Simulation summary

- Al1 Ga1 Ru2 in #123: DFT (r2SCAN) real dielectric function ε1(633 nm) -2.4, optical dielectric constant (imaginary part, 633 nm) 3.5
- WGeAs in C2/m: DFT (r2SCAN) real dielectric function ε1(633 nm) 19, optical dielectric constant (imaginary part, 633 nm) 13
- Ag2 Au4 In3 in #12: DFT (r2SCAN) real dielectric function ε1(633 nm) -20, optical dielectric constant (imaginary part, 633 nm) 22
- Mg2 Pt5 Si1 in #55: DFT (r2SCAN) real dielectric function ε1(633 nm) -11, optical dielectric constant (imaginary part, 633 nm) 32